Computed values

[WC] Cs2Ga2SO3 (space group R-3m): calculated E_g (direct) = 1.800 eV